First-principles data

Formula	System	Functional	Remark	Result
Ge at an interstitial site near the interface between HfO2/SiO2 and strained Si0.75Ge0.25(001) (in-plane lattice parameter of Si)	2.3 Å into the amorphous SiO2 from interface 4, the lower (001) face of Si0.75Ge0.25 against SiO2, bonded to 3 O at charge +2, bonded to 1 H + 1 O + 1 Si at charge 0	hybrid DFT (HSE06)	one site in one model; one charge is only metastable; this method missed its lab check	energy of the +2/+1 transition level relative to the valence-band edge of Si0.75Ge0.25 -0.09 eV; (+2/+1) charge transition level below the CBM of Si0.75Ge0.25 1.00 eV; thermodynamic charge-state transition energy (+2/+1) measured from the valence band top of amorphous HfO2 3.42 eV; (+2/+1) charge transition level below the CBM of amorphous HfO2 2.14 eV; thermodynamic charge-state transition energy (+2/+1) measured from the valence band top of amorphous SiO2 4.02 eV; (+2/+1) charge transition level below the CBM of amorphous SiO2 3.45 eV
Si dangling bond (backed by three Si) with added S near the interface of SiO2 on Si0.75Ge0.25(001) strained to Si	0.8 Å into the Si0.75Ge0.25 from interface 2	TASK	one site in one model; a lower structure may be missing; the passivant also bonds to other atoms; the defect moves or rebonds away from this site; its depth differs with its charge; the same calculation in HSE06 missed its lab check	energy of the +1/-1 transition level relative to the valence-band edge of Si0.75Ge0.25 0.48 eV